Computed values

Calculations on Sc2AsSb (space group Fd-3m) with r²SCAN yield a relative energy E_rel (reference: P4/mmm ordering) of -47.54 meV per atom.
Calculations on CoFe₅Si₂ (space group P4̄m2, No. 115) with AM05 yield a magnetic moment per atom of 1.2 μB/atom.